Crystal	Symmetry	Functional	Theoretical electronic band gap [eV]
SSe3Tl3V	R3m, rhombohedral	r²SCAN0	3.00